Calculated properties

thermal (plasma-free) ALD of Rh on Rh(111), Rh(acac)(CO)2 + (CH3)2NNH2 chemistry (doses: 10 Pa for 2 s then 100 Pa for 10 s, with 5 s purges, acac: acetylacetonate) was studied in a mean-field microkinetic model on optB88-vdW//rev-vdW-DF2 (worse than guessing on published processes) (remark: this model missed its lab check; the model has no sink for the precursor's carbon, so any that stays limits growth; no growth of Rh, with solid C favoured; that may be false, as this functional puts deposition too far uphill; not yet steady), where its net Rh GPC at 100 °C equals 0.037 atoms/nm².